DFT results

According to r2SCAN+D3(BJ), a 2D slab of stibnite antimony sulfide (3 layers) has a valence band maximum below the vacuum level of 5.6 eV.

According to DFT-HSE06, monoclinic ordered GeSe0.75S0.25 [#6] (remark: doubtful: it includes the strain energy of another functional's geometry) has an E_mix (ref. GeSe and GeS, both Pnma) of 4.329 meV/atom.

At the DFT-PBE level, the (100) surface of CSi3 [Fmm2] (8.5 Å film) shows a conduction band minimum below the vacuum level of 4.5 eV.

According to DFT (LDA), Ti substituting for Cr (site 2 of 2) in orthorhombic CrMn2GaN [#25] (25% Ti) has a mean density of states in a window of roughly ±0.4 eV centred on EF of 0.989 states/eV per atom, a spin polarisation of the electronic states near the Fermi level of 3.68 %, a net spin magnetic moment per cell of 6.306 μ_B and a maximum local spin moment of 0.868 μ_B.

According to DFT-PBE, orthorhombic PtPdGeSi(010) surface [#26] (18.5 Å film) has a work function φ of 4.7 eV.

At the optB88-vdW level, a 2D slab of ordered W0.5Mo0.5Te2 shows a mean density of states in a window of roughly ±0.4 eV centred on EF of 0.263 states/eV per atom.

According to DFT-PBEsol, orthorhombic BAl2As2Sb(100) surface [#44] (3.9 Å film) has a valence band maximum below the vacuum level of 5.4 eV.

According to DFT-PBE, L12-ordered Fe3Pt(111) surface (6.4 Å film) has a net spin moment of 2.2 Bohr magnetons per atom.

According to DFT-PBE, monoclinic Au5Ag(100) surface [#12] (14.3 Å film) has a mean density of states in a window of roughly ±0.2 eV centred on EF of 0.292 states/eV per atom.

According to DFT-PBEsol, monoclinic ordered GaAs0.8Sb0.2(010) surface [#8] (6.1 Å film) has a valence band maximum below the vacuum level of 4.9 eV.

According to rev-vdW-DF2, a neutral Se vacancy defect in hexagonal WTaS2Se2 [#187] (24-atom cell) (remark: doubtful) has a mean density of states in a window of roughly ±0.4 eV centred on EF of 0.329 states/eV per atom.

At the DFT-PBEsol level, Pt substituting for Co in hexagonal AlCo [#187] (1 in 18) shows a mean density of states in a window of roughly ±0.4 eV centred on EF of 0.722 states/eV per atom, a spin polarisation of the electronic states near the Fermi level of -15.89 % and a maximum local spin moment of 0.629 μ_B.

According to PBE0@PBE, trigonal In2GaP3(11-20) surface [#156] (6.1 Å film) has a calculated minimum direct energy gap of 2.198 eV.

At the DFT-PBE level, the (110) surface of MgGeP2 [I-42d] (8.2 Å film) shows an average distance from each atom to its closest neighbor of 2.357 angstrom, a height difference between the highest and lowest nuclei in the film of 6.907 angstrom and a closest atom–atom distance of 2.216 angstrom.

According to PBE+D3(BJ), a sheet of HfTaS2Te2 [P2/m] (2 layers) has a cleavage energy Ecl of 0.6 J/m^2.

At the MACE-MPA-0 (machine-learned potential) level, a neutral Ti vacancy in TiTaNb2N4 [P3m1] (under +1.5% of biaxial strain in the (0001) plane, 32-atom cell, from the pure elements) shows an energy of formation of 2.9 eV.